Simulation summary

Task: estimate the ωB97X-D3(BJ) result for gaseous MoCl5(SH)⁻ (doublet, anion of: pentachloro(sulfanyl)molybdenum).
Answer: Hirshfeld atomic charge of Mo 0.58 e, least positive Hirshfeld charge at a single Cl center -0.35 e, most positive stockholder (Hirshfeld) charge of any Cl atom -0.26 e, Hirshfeld charge q(SH) -0.16 e, spin population (Hirshfeld) of the molybdenum atom 0.85 and lowest spin population on an individual chlorine atom from Hirshfeld analysis 0.00

Q: What does DFT (r2SCAN) give for oxygen interstitial (O_i) in a-In-Ga-Zn-O with In:Ga:Zn = 2:1:3 (at a site where it rests at charge 0 as a peroxide ion, with O bonded to Zn at 1.95 Å, Zn at 1.97 Å, Zn at 2.43 Å, and O bonded to Zn at 1.95 Å, In at 2.22 Å, Fermi level at the conduction band minimum, against ½O2) (remark: a learned potential made the glass; not checked against measurements, and a related check on crystals missed; a single hole may be bound too weakly; one site in one model; a lower form of another sort isn't counted)?
A: The E$_f$ (q = -1) is 0.40 eV.

Task: estimate the scalar-relativistic r2SCAN result for an isolated pair of neutral Mn and Pb atoms (lowest electronic state found, classical scattering by the repulsive part of the potential, by centre-of-mass energy) (remark: not checked against measurements).
Answer: diffusion cross section at 100 eV 4.90 Å², diffusion cross section at 300 eV 3.03 Å², diffusion cross section at 1000 eV 1.66 Å² and diffusion cross section at 3000 eV 0.907 Å²

Q: What does r2SCAN+rVV10 give for octafluorocyclobutane adsorbed on Ir(111), with a quarter layer of O in fcc hollows (2×2) (molecular adsorption, coverage 0.98 nm⁻²)?
A: The minimum non-bonding separation of adsorbate F from surface Ir is 3.33 Å.